DFT results

slab model of the antipolar orthorhombic Pbca HfO$_{2}$ (100) surface (free-standing, 6 cation layers), indexing cell: 10.0 × 5.2 × 5.0 Å, surface substitution: O → 2 Cl, count on each face: 1 per 26 Å² cell by r2SCAN on r2SCAN+rVV10 geometries (remark: not checked against measurements; the bare film is only metastable) -> ΔE$_{rxn}$ per O exchanged for 2 Cl (clean-slab reference, HCl consumed, H$_{2}$O formed, negative if favored) -1.371 eV
polar o-phase (Pca21) ZrO$_{2}$ (100) film with 6 layers of metal ions and vacuum on both sides, polar axis along c, 1 O replaced by NH on each surface per 26 Å² cell by PBEsol on r2SCAN+rVV10 geometries (remark: not checked against measurements; the bare film is only metastable) -> surface functionalization energy per O replaced by NH (from the bare film, reactant NH$_{3}$, byproduct H$_{2}$O, negative if downhill) 1.048 eV
a free-standing (0001) film of 6 cation layers cut from wurtzite (P63mc) AlN, 2×2 cell, with 1 × (F⁻ added on the positive face and H⁺ added on the negative face) per 33 Å² cell, faces named by its polarization as cut by LDA on r2SCAN+rVV10 geometries (remark: not checked against measurements; the film left that phase as it relaxed, and what it became depends on the search; the bare film is only metastable) -> total-energy change per pair of compensating surface charges, relative to the bare film, with HF consumed (negative if favored) -8.235 eV
polar o-phase (Pca21) Hf$_{0.5}$Zr$_{0.5}$O$_{2}$ (001) film with 6 layers of metal ions and vacuum on both sides, polar c axis, alternate Hf and Zr layers, under -3% biaxial strain, OH⁻/H⁺ capping, 1 of each per 25 Å² cell, OH⁻ on the positive face and H⁺ on the negative face by HSE06 on r2SCAN+rVV10 geometries (remark: not checked against measurements; rough, as the bare film leaves this phase) -> total-energy change per pair of compensating surface charges, relative to the bare film, with H$_{2}$O consumed (negative if favored) 0.207 eV
unsupported w-ZnO(0001) film (P6_3mc, 6 cation layers), cell: 2×2, cell area: 36 Å², adsorbates per cell: 4 × (Cl⁻ on positive face + H⁺ on negative face) by LDA on r2SCAN+rVV10 geometries (remark: not checked against measurements; includes the effect of the field from its faces' net charge; the bare film is only metastable) -> total-energy change per pair of compensating surface charges, relative to the bare film, with HCl consumed (negative if favored) -1.569 eV